Calculated properties

crystal & symmetry & theory & result \\
\hline
As1 Br1 C1 & R3m & TASK & effective mass of electrons 2.64 m₀ \\
Mo4Zr & I4/m & EAM (force field) & volume 16.5 Å3/atom \\